Simulation summary

DFT-PBEsol gives BaMgPdAl in R3m a formation energy of -0.40 eV/atom.